Simulation summary

At the r²SCAN shifted to the HSE06 gap level, LiCuPdCl6 in P42nm shows a long-wavelength refractive index of 2.63, an optical dielectric constant of 6.94, a real refractive index (589 nm) of 2.38, a long-wavelength refractive-index anisotropy of 0.212, a birefringence at a wavelength of 589 nm of 1.080 and a direct-transition absorption onset at α = 1 × 10⁴ cm⁻¹ of 1.54 eV.
At the r²SCAN shifted to the HSE06 gap level, K3Nd(PO4)2 in P21/m shows a long-wavelength refractive index of 1.64, an optical dielectric constant of 2.71, a real refractive index (589 nm) of 1.66, a long-wavelength refractive-index anisotropy of 0.010, a birefringence at a wavelength of 589 nm of 0.011 and an Abbe number of 68.
At the r²SCAN+rVV10 shifted to the HSE06 gap level, Ba2PtSe in P4/mmm shows a long-wavelength refractive index of 2.84, an optical dielectric constant of 8.09, a real refractive index (589 nm) of 3.33, a long-wavelength refractive-index anisotropy of 0.087, a birefringence at a wavelength of 589 nm of 0.077 and a direct-transition absorption onset at α = 1 × 10⁴ cm⁻¹ of 1.62 eV.
At the r²SCAN+rVV10 shifted to the HSE06 gap level, C13H9N3O6S2 in P-1 shows a long-wavelength refractive index of 1.94, an optical dielectric constant of 3.76, a real refractive index (589 nm) of 2.07, a long-wavelength refractive-index anisotropy of 0.445, a birefringence at a wavelength of 589 nm of 0.418 and a direct-transition absorption onset at α = 1 × 10⁴ cm⁻¹ of 2.41 eV.
According to r²SCAN shifted to the HSE06 gap, Na3FeH7 in P42/mnm has a long-wavelength refractive index of 1.73, an optical dielectric constant of 3.00, a real refractive index (589 nm) of 1.77, a long-wavelength refractive-index anisotropy of 0.027, a birefringence at a wavelength of 589 nm of 0.027 and an Abbe number of 31.
According to r²SCAN+rVV10 shifted to the HSE06 gap, RbSrErBr6 in P-31c has a long-wavelength refractive index of 1.71, an optical dielectric constant of 2.92, a real refractive index (589 nm) of 1.74, a long-wavelength refractive-index anisotropy of 0.012, a birefringence at a wavelength of 589 nm of 0.012 and an Abbe number of 33.
At the r²SCAN+rVV10 shifted to the HSE06 gap level, LaYCl6 in R-3 shows a long-wavelength refractive index of 1.76, an optical dielectric constant of 3.11, a real refractive index (589 nm) of 1.79, a long-wavelength refractive-index anisotropy of 0.002, a birefringence at a wavelength of 589 nm of 0.003 and an Abbe number of 39.
At the r²SCAN shifted to the HSE06 gap level, Ca3NF3 in Pm-3m shows a long-wavelength refractive index of 1.75, an optical dielectric constant of 3.05, a real refractive index (589 nm) of 1.80, an Abbe number of 17, a direct-transition absorption onset at α = 1 × 10⁴ cm⁻¹ of 3.45 eV and a calculated offset of the absorption onset above the band gap of 0.08 eV.
According to r²SCAN+rVV10 shifted to the HSE06 gap, Rb2PbZrSe4 in P2/m has a long-wavelength refractive index of 2.74, an optical dielectric constant of 7.50, a real refractive index (589 nm) of 3.43, a long-wavelength refractive-index anisotropy of 0.532, a birefringence at a wavelength of 589 nm of 1.503 and a direct-transition absorption onset at α = 1 × 10⁴ cm⁻¹ of 1.82 eV.
According to r²SCAN+rVV10 shifted to the HSE06 gap, Rb4KTl3Cl8 in R-3m has a long-wavelength refractive index of 1.74, an optical dielectric constant of 3.01, a real refractive index (589 nm) of 1.77, a long-wavelength refractive-index anisotropy of 0.004, a birefringence at a wavelength of 589 nm of 0.005 and an Abbe number of 29.
According to r²SCAN+rVV10 shifted to the HSE06 gap, AlHTe in P1 has a long-wavelength refractive index of 2.42, an optical dielectric constant of 5.86, a real refractive index (589 nm) of 2.62, a long-wavelength refractive-index anisotropy of 0.247, a birefringence at a wavelength of 589 nm of 0.317 and a direct-transition absorption onset at α = 1 × 10⁴ cm⁻¹ of 3.09 eV.
At the r²SCAN+rVV10 shifted to the HSE06 gap level, K4HgP2 in R-3m shows a long-wavelength refractive index of 2.28, an optical dielectric constant of 5.19, a real refractive index (589 nm) of 2.74, a long-wavelength refractive-index anisotropy of 0.702, a birefringence at a wavelength of 589 nm of 1.254 and a direct-transition absorption onset at α = 1 × 10⁴ cm⁻¹ of 2.28 eV.
According to r²SCAN+rVV10 shifted to the HSE06 gap, C16H13BrN2O2 in P-1 has a long-wavelength refractive index of 1.77, an optical dielectric constant of 3.12, a real refractive index (589 nm) of 1.81, a long-wavelength refractive-index anisotropy of 0.164, a birefringence at a wavelength of 589 nm of 0.183 and an Abbe number of 27.
At the r²SCAN shifted to the HSE06 gap level, Na3TmBi2S6 in C2/m shows a long-wavelength refractive index of 2.63, an optical dielectric constant of 6.92, a real refractive index (589 nm) of 2.86, a long-wavelength refractive-index anisotropy of 0.216, a birefringence at a wavelength of 589 nm of 0.293 and an Abbe number of 9.1.
According to r²SCAN shifted to the HSE06 gap, AgAuF5 in P-1 has a long-wavelength refractive index of 2.20, an optical dielectric constant of 4.82, a real refractive index (589 nm) of 2.79, a long-wavelength refractive-index anisotropy of 1.135, a birefringence at a wavelength of 589 nm of 2.271 and a direct-transition absorption onset at α = 1 × 10⁴ cm⁻¹ of 2.51 eV.
According to r²SCAN+U shifted to the HSE06 gap, Ba3Mn2O8 in R-3m has a long-wavelength refractive index of 2.01, an optical dielectric constant of 4.04, a real refractive index (589 nm) of 2.07, a long-wavelength refractive-index anisotropy of 0.033, a birefringence at a wavelength of 589 nm of 0.036 and an Abbe number of 22.
According to r²SCAN shifted to the HSE06 gap, RuIn3 in P42/mnm has a long-wavelength refractive index of 4.37, an optical dielectric constant of 19.1, a real refractive index (589 nm) of 4.78, a long-wavelength refractive-index anisotropy of 0.022, a birefringence at a wavelength of 589 nm of 1.222 and a direct-transition absorption onset at α = 1 × 10⁴ cm⁻¹ of 1.14 eV.
At the r²SCAN shifted to the HSE06 gap level, YP7 in P21/c shows a long-wavelength refractive index of 3.67, an optical dielectric constant of 13.5, a real refractive index (589 nm) of 4.45, a long-wavelength refractive-index anisotropy of 0.132, a birefringence at a wavelength of 589 nm of 0.481 and a direct-transition absorption onset at α = 1 × 10⁴ cm⁻¹ of 1.50 eV.
At the r²SCAN shifted to the HSE06 gap level, Cs2Al2Si3O10 in Fdd2 shows a long-wavelength refractive index of 1.55, an optical dielectric constant of 2.39, a real refractive index (589 nm) of 1.56, a long-wavelength refractive-index anisotropy of 0.007, a birefringence at a wavelength of 589 nm of 0.007 and an Abbe number of 75.
According to r²SCAN+rVV10 shifted to the HSE06 gap, Cs2CdGeCl6 in Fm-3m has a long-wavelength refractive index of 1.96, an optical dielectric constant of 3.85, a real refractive index (589 nm) of 2.05, an Abbe number of 13, a direct-transition absorption onset at α = 1 × 10⁴ cm⁻¹ of 3.53 eV and a calculated offset of the absorption onset above the band gap of 0.87 eV.
According to r²SCAN+rVV10 shifted to the HSE06 gap, C14H12Cl2OS in P1 has a long-wavelength refractive index of 1.79, an optical dielectric constant of 3.21, a real refractive index (589 nm) of 1.84, a long-wavelength refractive-index anisotropy of 0.131, a birefringence at a wavelength of 589 nm of 0.150 and an Abbe number of 25.
According to r²SCAN+rVV10 shifted to the HSE06 gap, C10H2Ag4O8 in P21/c has a long-wavelength refractive index of 1.98, an optical dielectric constant of 3.92, a real refractive index (589 nm) of 2.05, a long-wavelength refractive-index anisotropy of 0.241, a birefringence at a wavelength of 589 nm of 0.288 and an Abbe number of 17.
According to r²SCAN+rVV10 shifted to the HSE06 gap, ordered Rb0.25K0.75Cl in Pm-3m has a long-wavelength refractive index of 1.54, an optical dielectric constant of 2.38, a real refractive index (589 nm) of 1.56, an Abbe number of 51, a direct-transition absorption onset at α = 1 × 10⁴ cm⁻¹ of 6.49 eV and a calculated offset of the absorption onset above the band gap of 0.01 eV.
At the r²SCAN shifted to the HSE06 gap level, Sr2CuO2(CO3) in I4/m shows a long-wavelength refractive index of 1.94, an optical dielectric constant of 3.78, a real refractive index (589 nm) of 2.05, a long-wavelength refractive-index anisotropy of 0.270, a birefringence at a wavelength of 589 nm of 0.395 and an Abbe number of 9.4.
According to r²SCAN+rVV10 shifted to the HSE06 gap, AgAlSe2 in P42/m has a long-wavelength refractive index of 2.23, an optical dielectric constant of 4.95, a real refractive index (589 nm) of 2.33, a long-wavelength refractive-index anisotropy of 0.051, a birefringence at a wavelength of 589 nm of 0.065 and an Abbe number of 17. As measured, AgAlSe2 (chalcopyrite, I-42d) has a refractive index of 2.47.
According to r²SCAN shifted to the HSE06 gap, RhGeS in P21 has a long-wavelength refractive index of 4.26, an optical dielectric constant of 18.1, a real refractive index (589 nm) of 4.73, a long-wavelength refractive-index anisotropy of 0.121, a birefringence at a wavelength of 589 nm of 0.642 and a direct-transition absorption onset at α = 1 × 10⁴ cm⁻¹ of 1.21 eV.
According to r²SCAN+rVV10 shifted to the HSE06 gap, TlAuUSe3 in Cmcm has a long-wavelength refractive index of 2.88, an optical dielectric constant of 8.29, a real refractive index (589 nm) of 3.39, a long-wavelength refractive-index anisotropy of 0.181, a birefringence at a wavelength of 589 nm of 0.518 and a direct-transition absorption onset at α = 1 × 10⁴ cm⁻¹ of 2.05 eV.
According to r²SCAN shifted to the HSE06 gap+SOC, KPbBiCl6 in P-31c has a long-wavelength refractive index of 1.93, an optical dielectric constant of 3.73, a real refractive index (589 nm) of 2.01, a long-wavelength refractive-index anisotropy of 0.046, a birefringence at a wavelength of 589 nm of 0.053 and an Abbe number of 15.
At the r²SCAN shifted to the HSE06 gap+SOC level, Cs2BiSb2 in Fmmm shows a long-wavelength refractive index of 3.31, an optical dielectric constant of 11.0, a real refractive index (589 nm) of 3.16, a long-wavelength refractive-index anisotropy of 1.545, a birefringence at a wavelength of 589 nm of 1.049 and a direct-transition absorption onset at α = 1 × 10⁴ cm⁻¹ of 0.48 eV.
At the r²SCAN+U shifted to the HSE06 gap level, Ba3Mo2O2(PO4)4 in P-1 shows a long-wavelength refractive index of 1.81, an optical dielectric constant of 3.28, a real refractive index (589 nm) of 1.85, a long-wavelength refractive-index anisotropy of 0.117, a birefringence at a wavelength of 589 nm of 0.129 and an Abbe number of 26.
At the r²SCAN+rVV10 shifted to the HSE06 gap level, C6HF3N4 in P212121 shows a long-wavelength refractive index of 1.70, an optical dielectric constant of 2.90, a real refractive index (589 nm) of 1.75, a long-wavelength refractive-index anisotropy of 0.102, a birefringence at a wavelength of 589 nm of 0.109 and an Abbe number of 21.
At the r²SCAN shifted to the HSE06 gap level, FeTiTe in F-43m shows a long-wavelength refractive index of 3.94, an optical dielectric constant of 15.5, a real refractive index (589 nm) of 4.69, a direct-transition absorption onset at α = 1 × 10⁴ cm⁻¹ of 2.64 eV, a calculated offset of the absorption onset above the band gap of 0.61 eV and a direct-transition absorption onset at α = 10 × 10⁴ cm⁻¹ of 2.86 eV.